crystal & symmetry & theory & average electron effective mass [mₑ] \\
\hline
Ge$_{3}$CO$_{8}$ & C2 & r²SCAN & 0.64 \\